Q: What does DFT (PBEsol) give for WMoO6 [P21] (remark: doubtful)?
A: The mean nearest-neighbour (NN) spacing is 1.786 Å.

Q: What does SevenNet-0 (machine-learned potential) give for Li₂FeNiO₄ [I-4m2] (+1.6% biaxial strain in the (110) plane)?
A: The E_strain is 2.301 meV/atom and the ⟨σ_∥⟩ (tension positive) is 2.525 GPa.

Q: What does DFT (PBEsol) give for NbZr₃O₈ [R-3m] (at 2.5 GPa) (remark: doubtful)?
A: The DOS within ~0.4 eV of E_F is 0.318 states/eV per atom.

Task: estimate the DFT (PBE) result for V₃NiAl₂B [Fd-3m].
Answer: enthalpy of formation -0.4 eV atom⁻¹

Task: estimate the DFT (PBE) result for AgAsO₃ [C2/c].
Answer: lowest zone-centre optic mode frequency (negative when imaginary) 34.94 1/cm

Q: What does DFT (PBEsol) give for Pb5ZnS5Se [P2] (remark: doubtful)?
A: The hole eff. mass (directional harmonic avg.) is 0.426 m₀.

Q: What does DFT (PBEsol) give for Mg₂ZnO₃ [P-3m1] (+1.5% biaxial strain in the (0001) plane, other dimensions held)?
A: The E_strain is 5.010 meV/atom and the ⟨σ_∥⟩ (tension positive) is 5.868 GPa.

Task: estimate the DFT (PBEsol) result for CrMnPAs [P3m1].
Answer: enthalpy of formation -0.3 eV atom⁻¹